Simulation summary

formula & space group & case & theory & remark & result \\
\hline
monoclinic SnPbCs$_{4}$Se$_{6}$ & Cm & +1% (001) biaxial strain & DFT-PBE & - & E$_{strain}$ 0.410 meV atom⁻¹; average in-plane normal stress (+ tensile, − compressive) 0.178 GPa \\
SrCu2Ga & R-3m & +0.5% uniaxial strain along [0001] & PET-MAD-S 1.6 (machine-learned potential) & - & E$_{strain}$ 0.103 meV atom⁻¹; uniaxial stress (tension positive) 0.317 GPa \\
tetragonal SnTiBa$_{2}$O$_{6}$ & P4/mmm & -1.2% strain applied along the [001] axis & rigid-ion Morse (force field) & - & E$_{strain}$ 1.133 meV atom⁻¹; uniaxial stress (tension positive) -2.286 GPa \\
trigonal Hg$_{2}$SSe & P3m1 & -3% (0001) biaxial strain & Stillinger-Weber (force field) & without LO-TO splitting & ω$_{max}$(Γ) 346 cm^-1 \\
omeiite (OsAs$_{2}$) & - & +0.5% (010) biaxial strain & DFT (LDA) & - & E$_{strain}$ 1.096 meV atom⁻¹; average in-plane normal stress (+ tensile, − compressive) 2.003 GPa \\
wurtzite GaAs & P6$_{3}$mc & - & DFT-PBEsol & - & softest optical mode frequency at q = 0 (negative if unstable) 56.70 cm^-1 \\
NbNO & I41md & at 4 GPa & GLLB-SC & - & harmonic mean of the directional hole effective masses 0.651 m_e \\
rhombohedral MgSiAs$_{2}$ & R$\bar{3}$m & +3% (0001) biaxial strain & DFT-PBEsol & without LO-TO splitting & ω$_{max}$(Γ) 282 cm^-1 \\